First-principles data

crystal & functional & remark & reaction energy for dissociation at 0 K [eV] \\
\hline
gas-phase elimination of atomic fluorine from SbF$_{2}$⁺ yielding SbF⁺ & ωB97M-V//ωB97X-D3(BJ) & not checked against measurements & 4.42 \\
the gas-phase dissociation WO2(OMe)⁺ → WO2⁺ + OCH3 & ωB97M-V//ωB97X-D3(BJ) & not checked against measurements & 4.84 \\